DFT results

Crystal	Symmetry	Method	Result
Ca3LaTe4	Cmmm	r2SCAN+rVV10	ρλ figure of merit along the worst transport axis 40.6 ×10⁻¹⁶ Ω m²
Zr9C4O2	P-3c1	r2SCAN	ρλ figure of merit along the worst transport axis 22.9 ×10⁻¹⁶ Ω m²; degree of transport spin polarisation -9 %
CuAsTeO6	P-31c	r2SCAN+U	ρλ figure of merit along the worst transport axis 843 ×10⁻¹⁶ Ω m²
Sr3Zn2Si2	C2/m	r2SCAN	ρλ figure of merit along the worst transport axis 47.4 ×10⁻¹⁶ Ω m²
NiAs-type PtSn	P63/mmc	r2SCAN	ρλ figure of merit along the worst transport axis 16.1 ×10⁻¹⁶ Ω m²
TiAu2Zn6	C2/m	r2SCAN	ρλ figure of merit along the worst transport axis 14.9 ×10⁻¹⁶ Ω m²
Ti3AlN	C2/m	r2SCAN	ρλ figure of merit along the worst transport axis 37.0 ×10⁻¹⁶ Ω m²
PrCo2In	Pmma	r2SCAN	ρλ figure of merit along the worst transport axis 33.3 ×10⁻¹⁶ Ω m²; degree of transport spin polarisation 43 %
La8As3Te4Se	R-3m	r2SCAN+rVV10	ρλ figure of merit along the worst transport axis 38.2 ×10⁻¹⁶ Ω m²
NbNi9As2	P4/mmm	r2SCAN	ρλ figure of merit along the worst transport axis 31.8 ×10⁻¹⁶ Ω m²; degree of transport spin polarisation 47 %
CuAu6	P4/mmm	r2SCAN	ρλ figure of merit along the worst transport axis 16.1 ×10⁻¹⁶ Ω m²
Y2In3Ge3	Pmmm	r2SCAN	ρλ figure of merit along the worst transport axis 12.4 ×10⁻¹⁶ Ω m²
Gd2YIrAu2In3	Amm2	r2SCAN	ρλ figure of merit along the worst transport axis 34.9 ×10⁻¹⁶ Ω m²
YScB4	Immm	r2SCAN	ρλ figure of merit along the worst transport axis 14.2 ×10⁻¹⁶ Ω m²
Mg15Al	P-6m2	r2SCAN	ρλ figure of merit along the worst transport axis 13.3 ×10⁻¹⁶ Ω m²
Ba3Bi4	Cmcm	r2SCAN+rVV10	ρλ figure of merit along the worst transport axis 294 ×10⁻¹⁶ Ω m²